{"formula": "C14 Be2W", "case": "Cr_W defect, 1 of 12 replaced", "xc": "DFT (LDA)", "density of states within about 0.4 eV of the Fermi level [states/eV per atom]": 0.262}
{"formula": "Y2ZnIn intermetallic", "sg": "P4/mmm", "case": "(1 1 0) facet, film 12.7 angstroms in thickness", "xc": "LDA (VWN)", "remark": "doubtful: it includes the strain energy of another functional's geometry", "surface energy [J/m2]": 1.2}
{"formula": "ordered Ta0.5Nb1.5CN", "sg": "P-6m2", "case": "(11-20) facet, film 7.5 angstroms in thickness", "xc": "DFT-HSE06", "remark": "doubtful: it includes the strain energy of another functional's geometry", "surface energy [J/m2]": 3.2}
{"formula": "YSc4In3N8", "sg": "C2/m", "case": "neutral N vacancy (next to 2 In and 4 Sc), 32-atom cell, from the pure elements", "xc": "DFT-r2SCAN", "defect formation energy [eV]": 3.1}
{"formula": "ZrPtSi (zirconium platinum silicide)", "sg": "P6_3mc", "case": "Ni_Pt defect, 1 of 12 replaced", "xc": "HISS", "density of states within about 0.4 eV of the Fermi level [states/eV per atom]": 0.182}
{"formula": "La9AlSn2", "sg": "P4/mmm", "case": "As substituting for Sn, 1 in 4", "xc": "DFT-HSE06", "density of states within about 0.4 eV of the Fermi level [states/eV per atom]": 0.977}
{"formula": "Ti5Si3 (titanium silicide)", "sg": "P6_3/mcm", "xc": "DFT (LDA)", "density of states within about 0.4 eV of the Fermi level [states/eV per atom]": 0.682}
{"formula": "ordered MgGa2Sn0.5Ge0.5N4", "sg": "Amm2", "xc": "SCAN", "remark": "doubtful", "hole mass (harmonic mean over directions) [m_e]": 1.249}
{"formula": "TiCo intermetallic", "sg": "Pm-3m", "case": "Ir_Co defect, 1 of 16 replaced", "xc": "DFT-r2SCAN", "density of states within about 0.4 eV of the Fermi level [states/eV per atom]": 0.650, "spin polarisation near the Fermi level [%]": 63.06, "net spin moment of the cell [μB]": 13.9, "largest spin moment on one atom [μB]": 1.340}
{"formula": "CdMgZn4O6", "sg": "Cm", "xc": "MACE-MPA-0+D3(BJ) (machine-learned potential)", "energy of formation [eV/atom]": -1.7}
{"formula": "Na2Cu2ZrS4", "sg": "C2/m", "case": "(001) surface, 13.0 Å film", "xc": "DFT-r2SCAN", "surface energy [J/m2]": 0.3}
{"formula": "Ni2AuIn intermetallic", "sg": "P4/mmm", "xc": "DFT-PBEsol", "remark": "doubtful: the average over energy may be far from the value at the Fermi level itself, and can even change the other way", "density of states within about 0.4 eV of the Fermi level [states/eV per atom]": 0.577}